Task: estimate the r2SCAN+rVV10 result for Sn_{Ge} in Ge₃Y₅ [P6₃/mcm, #193] (sublattice concentration 1/12).
Answer: substitution energy 0.31 eV

Task: estimate the HSE06 result for P_{Te} (next to 5 Pb and 1 Sn) in Pb₆SnTe₇ [R3̄, #148] (sublattice concentration 1/14) (remark: doubtful: it includes the strain energy of another functional's geometry).
Answer: substitution energy 1.73 eV

Q: What does HSE06 give for Hf_{Zr} (site 2 of 2) in C₅Ta₂WZr₂ [Cm, #8] (sublattice concentration 1/6)?
A: The substitution energy is -0.06 eV.

Task: estimate the PET-OMAD-S (machine-learned potential) result for Mo_{Pd} in cubic palladium diselenide (sublattice concentration 1/8).
Answer: substitution energy -0.25 eV

Q: What does optB88-vdW give for W_{Zr} in MgSc₂Zr [P4/mmm, #123] (sublattice concentration 1/8) (remark: doubtful: it includes the strain energy of another functional's geometry)?
A: The substitution energy is 0.83 eV.

Q: What does PBEsol give for Mg_{Ti} (site 2 of 4) in Al₆CuTi₇ [P2/m, #10] (sublattice concentration 1/14)?
A: The substitution energy is 0.91 eV.

Q: What does r²SCAN give for Cl_{Te} in Ga₂S₂Te [I4₁md, #109] (sublattice concentration 1/6)?
A: The substitution energy is 0.42 eV.

Q: What does r2SCAN+SOC give for Bi_{Si} in Ni₆SbSi [P4/mmm, #123] (sublattice concentration 1/4)?
A: The substitution energy is 3.19 eV.

Q: What does rev-vdW-DF2 give for Ti substituting for Zr in Mg3ZrCu4 [R-3m] (1 in 4) (remark: doubtful: it includes the strain energy of another functional's geometry)?
A: The substitution energy is 0.36 eV.

Q: What does r²SCAN give for Au_{Rh} in GaHfRh₂ [P4/mmm, #123] (sublattice concentration 1/16)?
A: The substitution energy is 2.00 eV.

Q: What does SevenNet-0 (machine-learned potential) give for Sn_{Al} in AlCuHg₂Te₄ [Pmn2₁, #31] (sublattice concentration 1/4)?
A: The substitution energy is 0.76 eV.

Task: estimate the HSE06 result for Bi at the Ir position (site 2 of 2) in Ir3Fe [P4/mmm] (1 in 24) (remark: doubtful: it includes the strain energy of another functional's geometry).
Answer: substitution energy 1.04 eV

Task: estimate the PBEsol result for Ga_{Mg} (site 1 of 2) in HfMg₂N₄Zr [P2/m, #10] (sublattice concentration 1/8).
Answer: substitution energy 2.47 eV

Q: What does LDA give for Zn_{Al} (site 1 of 2) in AlAsGa₃N₃ [Cm, #8] (sublattice concentration 1/4) (remark: doubtful: it includes the strain energy of another functional's geometry)?
A: The substitution energy is 1.64 eV.

Q: What does N12 give for Ba substituting for Sr (site 2 of 2) in Sr2ZnAl3 [Cm] (1 in 8) (remark: doubtful: it includes the strain energy of another functional's geometry)?
A: The substitution energy is 0.13 eV.

Q: What does r²SCAN give for Nb substituting for V in V2NAs [P63/mmc] (1 in 16)?
A: The substitution energy is 0.20 eV.

Q: What does PET-OMat-S (machine-learned potential) give for Ni_{Co} in Ni2In-type CoGeMn (sublattice concentration 1/12)?
A: The substitution energy is -0.14 eV.

Task: estimate the mBEEF result for Bi substituting for Ta in a sheet of TaTe2 (1 in 12) (remark: doubtful: it includes the strain energy of another functional's geometry).
Answer: substitution energy 1.47 eV

Task: estimate the LDA result for Zn_{Ge} in phenacite-type germanium nitride (sublattice concentration 1/18) (remark: doubtful: it includes the strain energy of another functional's geometry).
Answer: substitution energy 3.52 eV

Task: estimate the LDA result for Pb substituting for In in Cd2In3AlO8 [R-3m] (1 in 6) (remark: doubtful: it includes the strain energy of another functional's geometry).
Answer: substitution energy 2.21 eV

Task: estimate the MACE-MPA-0 (machine-learned potential) result for Y_{Yb} in Au₂Yb [I4/mmm, #139] (sublattice concentration 1/9).
Answer: substitution energy -0.05 eV

Task: estimate the HSE06 result for Lu_{Ba} in 2H-barium nickelate (sublattice concentration 1/6).
Answer: substitution energy -1.28 eV

Q: What does r²SCAN give for Ir_{Zn} in zinc telluride (ZnTe) (sublattice concentration 1/16)?
A: The substitution energy is 2.90 eV.

Task: estimate the r2SCAN+SOC result for Mo_{W} in N₆WZr₃ [Cmc2₁, #36] (sublattice concentration 1/4) (remark: doubtful: it includes the strain energy of another functional's geometry).
Answer: substitution energy 0.37 eV

Q: What does PBEsol give for As substituting for Si in V6RhSi [Pm-3] (1 in 4)?
A: The substitution energy is 0.31 eV.

Task: estimate the HSE06 result for Sc_{Y} in YAG (YAG) [Ia3̄d, #230] (sublattice concentration 1/12).
Answer: substitution energy 0.62 eV

Task: estimate the HSE06 result for Pb_{Sn} in BiPd₉Sn₂ [P4/mmm, #123] (sublattice concentration 1/4).
Answer: substitution energy 0.79 eV

Q: What does PET-OMat-S (machine-learned potential) give for Bi substituting for Sn in PtPd9Sn2 [P4/mmm] (1 in 4)?
A: The substitution energy is 1.04 eV.

Task: estimate the r²SCAN result for Ta_{Ti} (next to 12 Co and 4 Ti) in Co₈NbTi₃ [Cm, #8] (sublattice concentration 1/9).
Answer: substitution energy 0.28 eV

Task: estimate the HSE06 result for Mg substituting for Ag in AgBi2O3F [P21/m] (1 in 4) (remark: doubtful: it includes the strain energy of another functional's geometry).
Answer: substitution energy -2.62 eV

Q: What does PBEsol give for Mo_{V} (13-fold site) in divanadium phosphide (V₂P) [Pnma, #62] (sublattice concentration 1/16)?
A: The substitution energy is 0.59 eV.

Task: estimate the PET-OMat-S+D3(BJ) (machine-learned potential) result for As_{Sb} (site 1 of 2) in AlIn₅P₄Sb₂ [P3m1, #156] (sublattice concentration 1/6).
Answer: substitution energy -0.60 eV